First-principles data

1. NaYO2 in R-3m: r2SCAN density 4.34 g/cm³, energy above competing phases 10 meV/atom, cohesive energy 5.76 eV/atom